First-principles data

the study of a defect (r2SCAN, against HSE06's band edges, with one trapped carrier's self-interaction removed) run on moganite (SiO2) in C2/c, interstitial Li finished: E_f(defect) at E_F = (E_V + E_C)/2 for the most favorable chemical potentials = -0.46 eV, midgap interstitial formation energy E_form relative to the elemental phase = -1.88 eV
the study of a defect (r2SCAN+rVV10, against HSE06's band edges) run on tetragonal Sn₂BeMgAs₄ in I4̄, substitutional titanium on the tin site finished: E_f(defect) at E_F = (E_V + E_C)/2 for the most favorable chemical potentials = 1.43 eV, defect formation energy at mid-gap on the lowest-energy site under the most favorable growth conditions = 1.43 eV
the study of a defect (r2SCAN+rVV10, against HSE06's band edges) run on rhombohedral As₂Te₂Se in R3̄m, carbon interstitial finished: E_f(defect) at E_F = (E_V + E_C)/2 for the most favorable chemical potentials = 3.39 eV, midgap interstitial formation energy E_form relative to the elemental phase = 3.39 eV
the study of a defect (r2SCAN, against HSE06's band edges) run on wurtzite gallium(III) nitride, substitutional gold on the gallium site finished: E_f(defect) at E_F = (E_V + E_C)/2 for the most favorable chemical potentials = 6.39 eV
the study of a defect (r2SCAN, against HSE06's band edges) run on orthorhombic Sn₂ZnO₅ in Cmcm, substitutional iridium on the tin site finished: E_f(defect) at E_F = (E_V + E_C)/2 for the most favorable chemical potentials = 0.82 eV, defect formation energy at mid-gap on the lowest-energy site under the most favorable growth conditions = 0.82 eV
the study of a defect (r2SCAN, against HSE06's band edges) run on cubic ScY₃O₆ in Ia3̄, substitutional platinum on the scandium site finished: E_f(defect) at E_F = (E_V + E_C)/2 for the most favorable chemical potentials = 1.46 eV
the study of a defect (r2SCAN, against HSE06's band edges) run on orthorhombic zinc orthotitanate (Zn₂TiO₄) in Imma, chlorine interstitial finished: E_f(defect) at E_F = (E_V + E_C)/2 for the most favorable chemical potentials = 5.12 eV, midgap interstitial formation energy E_form relative to the elemental phase = 3.92 eV
the study of a defect (r2SCAN+rVV10, against HSE06's band edges) run on monoclinic HgAg₂GeTe₂S₂ in C2, zinc interstitial finished: E_f(defect) at E_F = (E_V + E_C)/2 for the most favorable chemical potentials = 1.25 eV, midgap interstitial formation energy E_form relative to the elemental phase = -0.10 eV